Computed values

F1 O5 Pb1 Se1 V1 (No. 61)
functional: r2SCAN+rVV10, corrected for spin-orbit coupling
calculated least direct gap: 2.87 eV

yttrium aluminum garnet (Y3Al5O12)
functional: vdW-DF-cx
elastic constant C33: 325 GPa
elastic constant C44: 108 GPa
elastic constant C66: 108 GPa
observed: C44 115.1 GPa (garnet, single crystal, 300 K)

Rh2O3 (R-3c), on the r2SCAN structure
functional: HISS
calculated least direct gap: 3.87 eV
observed: Rh2O3 (III, Pbca): band gap 1.2 eV

Mn2Al3Si3O11(OH)3 (P21/m)
functional: PBEsol
elastic constant C33: 272 GPa
elastic constant C44: 59.2 GPa
elastic constant C66: 86.4 GPa